Simulation summary

Mn₂Ga₃ (space group P3̄m1, no. 164) / DFT (r2SCAN) / calculated band gap 0.00 eV
MnCo₇ (space group Im3̄m, no. 229), double counting: fixed, bands: pbesol, kelvin: 600 / PBEsol+DMFT at 600 K with a fixed double counting / magnetic ions' share of the states at the poorer edge of the gap by DMFT, taken as 0 if there is no gap or a wide band sets it 0.00 %
Cs2MoS4 (space group Pnma), (210) surface / r2SCAN+rVV10 / surface energy 0.25 J/m2
NaScSi₂O₆ pyroxene / DFT (r2SCAN) / net moment 0.00 μB/atom
LiVSiO4 (space group Cmcm) / r2SCAN+U+rVV10 / largest atomic moment 1.51 μB / magnetisation 0.00 T / lead of parallel spins over the best other order -44 meV per magnetic atom
LaAg₂Bi₂(001) (space group P4/nmm, no. 129) / r2SCAN+rVV10 / work function 3.74 eV
Na₂Sr(SO₄)₂ (space group R3̄m, no. 166) / hybrid DFT (HSE06) / calculated least direct gap 7.40 eV
ZrCuSn(101) (space group Pnma, no. 62) / DFT (r2SCAN) / work function 4.38 eV
Hf₆RuGa₂ (space group P6̄2m, no. 189) / DFT (r2SCAN) / density 12.37 g/cm³ / energy above competing phases 69 meV/atom / cohesive energy 6.01 eV/atom / states at Fermi level 0.92 per eV per atom
calcite-type vanadium(III) borate, u: 8.1, double counting: following, bands: r2scan, kelvin: 600 / r2SCAN+DMFT at 600 K with U = 8.1 eV, paramagnetic / paramagnet's gap by DMFT 2.56 eV / paramagnet's largest lasting local moment along one axis by DMFT 1.98 μB / largest instantaneous local moment along one axis by DMFT 2.14 μB
Mg₄Rh₃Au(112̄0) (space group R3̄m, no. 166) / DFT (r2SCAN) / surface energy 1.58 J/m2
Sr₃SnS₄ (space group Pmmm, no. 47) / DFT (r2SCAN) / net moment 0.00 μB/atom
Fe₃GaGe₂ (space group P6/mmm, no. 191), j: 0.4, double counting: fixed, bands: pbesol, kelvin: 600 / PBEsol+DMFT at 600 K with J = 0.4 eV and a fixed double counting, paramagnetic / paramagnet's gap by DMFT 0.0 eV / mass enhancement by DMFT 1.91 / electronic heat capacity coefficient γ by DMFT, per formula unit 88.2 mJ/(mol K²) / paramagnet's largest lasting local moment along one axis by DMFT 0.75 μB / largest instantaneous local moment along one axis by DMFT 1.72 μB
Ga₂Si₂O₇ (space group P2₁/c, no. 14) / hybrid DFT (HSE06) / calculated least direct gap 5.84 eV
Mn₂Fe (space group I4/mmm, no. 139) / DFT (r2SCAN) / net moment 0.00 μB/atom
Cu₇S₄(101) (space group Pnma, no. 62) / r2SCAN+rVV10 / work function 5.26 eV